{"compound": "single Al adatom on monolayer h-BN", "system": "prior to any reaction with the substrate", "method": "PBEsol", "remark": "the same calculation in r2SCAN+rVV10 missed its lab check", "binding energy against the free atom (positive if bound) [eV]": 0.36}
{"compound": "cleavage of the Si–O bond by aqueous OH⁻ in the Si(OSiH3)(OH)2-OSiH3 cluster model of SiO2", "system": "3 additional explicit water molecules, 1 M etchant, associative mechanism", "method": "ωB97M-V/C-PCM//B3LYP-D4", "remark": "this method missed its lab check", "Gibbs energy of the reactant complex relative to the separated reactants (25 °C) [kJ/mol]": -17.4, "Gibbs energy of the first transition state relative to the separated reactants (Si-O forms and H transfer, 25 °C) [kJ/mol]": 34.5, "Gibbs energy of the intermediate relative to the separated reactants (adduct, 25 °C) [kJ/mol]": -3.8, "Gibbs energy of the second transition state relative to the separated reactants (Si-O breaks, 25 °C) [kJ/mol]": 23.3, "Gibbs energy of the product complex relative to the separated reactants (25 °C) [kJ/mol]": -21.9}
{"compound": "ordered Hf0.5Zr0.5O2", "space_group": "Pc, no. 7", "system": "point defect Y(Zr), atomically ordered alloy, global-minimum geometry for each charge state q", "method": "r2SCAN", "remark": "not checked against measurements", "relaxation volume (charge -1, Fermi level at the valence band top) [Å³]": 6.6, "relaxation volume (charge -1, Fermi level at the conduction band bottom) [Å³]": 4.5, "slope of the formation energy with tensile biaxial strain in the (001) plane (charge -1, Fermi level at the valence band top) [meV/%]": -107, "slope of the formation energy with tensile strain under uniaxial stress along [100] (charge -1, Fermi level at the valence band top) [meV/%]": -5}
{"compound": "melt-quenched amorphous InGaZnO4 (quench rate 270 K/ps)", "system": "In atom (neighbours O at 2.05, 2.16, 2.20, 2.21, 2.28 and 2.30 Å; nearest metal Zn at 2.73 Å; 4.7 Å from the defect) at an O vacancy (charge +1; the missing O was bonded to 1 In, 1 Ga and 2 Zn; nearest metals Ga at 1.7 Å, In at 2.4 Å, Zn at 2.4 Å, Zn at 2.9 Å and Zn at 3.4 Å)", "method": "LAK on r2SCAN geometries", "remark": "a learned potential made the glass; the structure isn't a minimum in HSE06; this form is never the stable one in HSE06", "net s spin on the atom (in its PAW sphere) [electrons]": 0.001, "net p spin on the atom (in its PAW sphere) [electrons]": 0.001, "net d spin on the atom (in its PAW sphere) [electrons]": 0.001}
{"compound": "bare W(110)", "system": "reaction C2H3O2* → CH3* + CO2 at a full inhibitor layer of acetic acid (bound by AcOH → C2H3O2* + ½ H2; 7.4 per nm²), 1.48 nm² cell", "method": "transition-state theory on rev-vdW-DF2//r2SCAN+rVV10", "remark": "r2SCAN+rVV10 missed its lab check on layers' densities and losses; a higher saddle may lie on the way; with estimated vibrations", "Arrhenius activation energy of the forward reaction (250 °C) [eV]": 3.18, "log10 of the rate constant of the forward reaction in s⁻¹ (250 °C)": -17.3, "log10 of the reverse rate constant in s⁻¹ (250 °C)": 10.5}
{"compound": "SiF adsorbate on Ir(211)", "method": "r2SCAN+rVV10//rev-vdW-DF2", "remark": "the same calculation in rev-vdW-DF2 missed its lab check", "formation energy (against HF(g), SiH4(g) and H2(g)) [eV]": -4.48}
{"compound": "amorphous In-Ga-Zn-O (In:Ga:Zn = 3:1:2)", "system": "Ga atom (bonded to 5 O; 3.32 Å from the defect) at interstitial H (charge -1; as H on metal; nearest metals Zn at 1.8 Å, In at 1.9 Å, Zn at 2.5 Å, In at 2.7 Å and Ga at 3.3 Å)", "method": "r2SCAN", "remark": "such values missed their lab check; a learned potential made the glass; usually not the lowest form at this charge; includes a lasting rearrangement of the glass", "quadrupole coupling C_Q of ⁷¹Ga [MHz]": -25.7, "field-gradient asymmetry η": 0.38}
{"compound": "amorphous Ga-Zn-O with Ga:Zn = 1:2", "system": "Ga atom (bonded to 4 O; 3.00 Å from the defect) at interstitial H (charge -1; as a hydroxyl; nearest metals Zn at 2.4 Å, Ga at 2.5 Å, Zn at 2.5 Å, Zn at 2.5 Å and Ga at 3.0 Å)", "method": "HSE06 on r2SCAN geometries", "remark": "such values missed their lab check; a learned potential made the glass; metals trap two of the electrons, and in HSE06 such forms are almost never as stable as charge +1; the sign means little, as η is near 1", "quadrupole coupling C_Q of ⁷¹Ga [MHz]": 10.6}
{"compound": "gaseous benzenethiol (PhSH)", "system": "C atom (bonded to 2 C and S), isolated gas-phase molecule", "method": "PBEsol ΔSCF on r2SCAN+rVV10 geometries", "core-level C 1s binding energy (from the vacuum level, calibrated to one measured line) [eV]": 291.25, "core-level C 1s binding-energy shift (relative to C bonded to 4 H in gaseous CH4) [eV]": 0.41}
{"compound": "SiH4/Ge(111)-(2×2) adatom/rest-atom reconstruction (bare)", "system": "0.60 intact molecules per nm²", "method": "r2SCAN+rVV10", "shortest nonbonded distance from adsorbate H to surface Ge [Å]": 3.02, "largest change in Si-H bond length on adsorption [Å]": 0.005}
{"compound": "gaseous ReO2H", "system": "name: hydridodioxorhenium", "method": "binary-encounter-Bethe (BEB) theory on Hartree-Fock orbitals with an ωB97M-V threshold", "remark": "not checked against measurements; its ionization threshold is unsure; Hartree-Fock's electronic state may differ from DFT's; a ground state's spin is unsure", "electron-impact ionization rate coefficient (Maxwellian electrons, kT = 2 eV) [m³/s]": 6.7e-17, "electron-impact ionization rate coefficient (Maxwellian electrons, kT = 3 eV) [m³/s]": 7.3e-16, "electron-impact ionization rate coefficient (Maxwellian electrons, kT = 5 eV) [m³/s]": 6.1e-15, "electron-impact ionization rate coefficient (Maxwellian electrons, kT = 10 eV) [m³/s]": 3.9e-14}
{"compound": "dipolar dissociation (DD) channel e⁻ + TaHF2 → H⁻ + [TaF2]⁺ + e⁻ (gas phase)", "method": "ωB97M-V//ωB97X-D3(BJ)", "remark": "not checked against measurements; a ground state's spin is unsure", "thermochemical threshold energy at 0 K [eV]": 10.47}
{"compound": "an adatom of Pd on free-standing monolayer PdSe2 (pentagonal)", "method": "dielectric-dependent range-separated hybrid r2SCAN", "most stable charge with Fermi level in mid gap [e]": 0.00, "highest stable charge [e]": 1, "lowest stable charge [e]": -1}
{"compound": "α-quartz SiO2", "space_group": "P3221", "system": "F on O's site next to a vacancy of O, charge +1, atom: O with 2 Si at 1.60 to 1.65 Å, 2.4 Å from the defect", "method": "r2SCAN", "Bader charge of O (ground state) [e]": -1.60, "change in the Bader charge of O (from the perfect crystal) [e]": 0.02}
{"compound": "gas-phase Co(CO)⁺ production via e⁻ + Co(SiH3)(CO) → Co(CO)⁺ + SiH3 + 2e⁻", "method": "r2SCAN-D4//ωB97X-D3(BJ)", "remark": "not checked against measurements", "thermochemical threshold energy at 0 K [eV]": 9.80}
{"compound": "the reaction Rh(CH2CHCCH2)(Cp)* → Rh(Cp)* + CH2CHCCH2* on Rh(111)", "method": "harmonic transition-state theory on optB88-vdW//rev-vdW-DF2", "remark": "the same calculation in rev-vdW-DF2 missed its lab check on barriers", "log10 of the forward rate constant in s⁻¹ (200 °C)": 11.7, "log10 of the forward rate constant in s⁻¹ (300 °C)": 11.9, "log10 of the forward rate constant in s⁻¹ (400 °C)": 12.0, "log10 of the backward rate constant in s⁻¹ (300 °C, per site at unit coverages)": 11.8}
{"compound": "homogeneous gas-phase protolytic reaction between SiH3N(CH3)2 and HCOOH producing SiH3OCHO and HN(CH3)2", "method": "transition-state theory with Eckart tunneling on PBE0-D3(BJ)//ωB97X-D3(BJ)", "remark": "the same calculation in ωB97M-V missed its lab check on rates; overstated, as the saddle lies below the reactants", "log10 of the rate constant in cm³ molecule⁻¹ s⁻¹ (100 °C, high-pressure limit)": -10.8, "log10 of the rate constant in cm³ molecule⁻¹ s⁻¹ (200 °C, high-pressure limit)": -11.7, "log10 of the rate constant in cm³ molecule⁻¹ s⁻¹ (300 °C, high-pressure limit)": -12.2, "log10 of the rate constant in cm³ molecule⁻¹ s⁻¹ (400 °C, high-pressure limit)": -12.6}
{"compound": "amorphous In-Ga-Zn-O (In:Ga:Zn = 3:2:1)", "system": "In atom (bonded to 6 O; 3.49 Å from the defect) at an O vacancy (charge +2; the missing O was bonded to 2 In and 2 Ga; nearest metals In at 2.2 Å, Ga at 2.2 Å, Ga at 2.3 Å, In at 2.4 Å and In at 3.0 Å)", "method": "r2SCAN", "remark": "not checked against measurements; a learned potential made the glass; includes a lasting rearrangement of the glass; without the cell's charged background, about 0.2 eV higher per unit of positive charge; with the core hole its sign may differ", "initial-state In 1s binding-energy shift (relative to its element's mean in the defect-free film) [eV]": 0.24, "initial-state In 1s binding-energy shift (relative to the same atom without the defect) [eV]": 0.04}
{"compound": "SiBr2Cl(ads) on TiSi(210) (Si-term., b < c < a)", "method": "RPBE//rev-vdW-DF2", "remark": "the same calculation in rev-vdW-DF2 missed its lab check; some starts fell apart, so it may be short-lived", "formation energy (against HCl(g), SiH4(g), HBr(g) and H2(g)) [eV]": -2.79}
{"compound": "gas-phase dissociative electron attachment e⁻ + GeMe(vinyl) → GeMe⁻ + C2H3", "method": "B2GP-PLYP-D3(BJ)//ωB97X-D3(BJ)", "remark": "not checked against measurements", "thermochemical threshold energy at 0 K [eV]": 2.48}
{"compound": "the gas-phase dissociative electron attachment e⁻ + nHexNH2 → CH3CH2CH2CH2CH2CH2NH + H⁻", "system": "parent molecule: hexylamine", "method": "CCSD(T)//ωB97X-D3(BJ)", "remark": "not checked against measurements", "thermochemical threshold energy at 0 K [eV]": 3.51}
{"compound": "gas-phase reaction W(NtBu)2(OtBu)2 → W(NtBu)2(OH)(OtBu) + Me2C=CH2", "method": "ωB97M-V//PBE0-D3(BJ)", "remark": "not checked against measurements", "reaction enthalpy at 298 K [kJ/mol]": 76.4, "Gibbs energy of reaction at 298 K and 1 bar [kJ/mol]": 17, "Gibbs energy of reaction at 500 K and 1 bar [kJ/mol]": -26, "Gibbs energy of reaction at 700 K and 1 bar [kJ/mol]": -70}
{"compound": "reaction CHCHC* → CHC* + CH* on Si/Ti-terminated C54-TiSi2(131) (axes a < b < c)", "method": "r2SCAN+rVV10//rev-vdW-DF2", "remark": "not checked against measurements", "reaction energy (each species adsorbed separately) [eV]": 0.08}
{"compound": "H2 on C6H6-precovered Mo(110) (1.1 C6H6/nm²)", "system": "surface cell area 1.75 nm²", "method": "rev-vdW-DF2", "shortest bond from adsorbate H to surface Mo [Å]": 1.90, "H-H bond length within the adsorbate [Å]": 0.87}
{"compound": "an isolated pair of neutral Ba and Pb atoms", "system": "lowest electronic state found, spin-unrestricted", "method": "scalar-relativistic ωB97M-V", "remark": "unlike r2SCAN's", "net number of unpaired spins (0.7 Å apart)": 4}
{"compound": "NO adsorbed on hydroxylated anatase TiO2(001) with 4.7 × 10¹⁴ terminal OH per cm²", "system": "0.78 intact molecules per nm²", "method": "r2SCAN+rVV10", "remark": "the real surface's reconstruction is left out", "shortest bond from adsorbate N to surface Ti [Å]": 2.55, "largest change in N-O bond length on adsorption [Å]": -0.008}
{"compound": "otherwise clean Si (001)-2×1 surface with −3.0% in-plane lattice strain", "system": "reaction GeH3* → GeH2* + H* (decomposition of an adsorbed fragment; the group's H moves to a surface Si atom that is two bonds from its site, and its Ge atom bonds to a surface Si atom that is bonded to its site) at the two atoms of one dimer (Si-GeH3 and Si-H), 2.22 nm² surface cell", "method": "RPBE//r2SCAN+rVV10", "remark": "r2SCAN+rVV10 missed its lab check on barriers; a bare dimer is flat rather than buckled in some state; a state with two lone dangling bonds may have a lower, spin-polarized form", "activation barrier [eV]": 0.89, "reverse barrier [eV]": 0.52}
{"compound": "bare monoclinic ZrO2(-111)", "system": "Si atom (in C3H9Si; bonded to 3 C, and to O of the surface) of the adsorbed product of the step SiMe3(NMe2) → SiMe3* + NMe2*, coverage 0.75 per nm²", "method": "PBEsol ΔSCF on r2SCAN+rVV10 geometries", "remark": "not checked against measurements; the product may have lower forms", "core-level Si 2p3/2 binding-energy shift (relative to Si bonded to N and 3 C in gaseous SiMe3(NMe2)) [eV]": -0.01}
{"compound": "the reaction RhHCl2* → RhCl2* + H* on Al/Rh-terminated RhAl(110)", "method": "r2SCAN+rVV10//rev-vdW-DF2", "remark": "this method puts whole depositions too far uphill", "reaction energy (each species adsorbed separately) [eV]": -0.33}
{"compound": "2H-molybdenum diselenide", "space_group": "P63/mmc, no. 194", "system": "point defect Ge(Mo)", "method": "r2SCAN+rVV10", "remark": "the spin is unsure", "unpaired electrons (charge +1)": 1, "unpaired electrons (charge 0)": 2, "unpaired electrons (charge -1)": 1, "unpaired electrons (charge -2)": 0.0, "local moment on the Ge atom (charge +1, in its PAW sphere) [μB]": 0.00, "local moment on the Ge atom (charge 0, in its PAW sphere) [μB]": -0.01}
{"compound": "AlMo3", "space_group": "Pm-3n, no. 223", "system": "aluminum atoms randomly occupying molybdenum lattice sites, 8% of Mo sites, equivalent to 6.2 per 100 total lattice sites", "method": "r2SCAN on PBEsol geometries", "density of states at the Fermi level [states/(eV atom)]": 0.45}
{"compound": "aqueous-phase rupture of the Ge–O linkage in Ge(OH)3-OSiH3, a cluster mimicking the oxide on SiGe, by the OH⁻ anion", "system": "3 additional explicit water molecules, 1 M etchant, associative mechanism", "method": "B3LYP-D4/C-PCM", "remark": "this method missed its lab check", "Gibbs energy rise at 25 °C (between the two points that set ωB97M-V's barrier) [kJ/mol]": 23.9}